{"compound": "SnTa2O6", "space_group": "C2/c, no. 15", "method": "a learned potential, Reuss's bound at 300 K, on a structure that the potential relaxed and DFT didn't", "Reuss-averaged bulk modulus B_R at 300 K (ML potential) [GPa]": 119}